| Compound | System | Method | Remark | ΔEB(In 3d) with respect to the pristine-film In average [eV] |
|---|---|---|---|---|
| low-density amorphous structure of InGaZnO4 at 4.75 grams per cubic centimetre | In atom (with a share of the trapped electrons; neighbours O at 2.04, 2.19, 2.32 and 2.40 Å; nearest metal In at 2.90 Å; 5.04 Å from the defect) at an O vacancy holding one H (charge -1; as H on metal; the missing O was bonded to 3 In; nearest metals In at 2.0 Å, In at 2.2 Å, In at 2.3 Å, Ga at 3.2 Å and Zn at 3.6 Å) | LAK ΔSCF on r2SCAN geometries | not checked against measurements; a learned potential made the glass; it may ionize in a larger cell; metals trap two of the electrons, and in HSE06 such forms are almost never as stable as charge +1; without the cell's charged background, about 0.2 eV higher per unit of positive charge | -1.08 |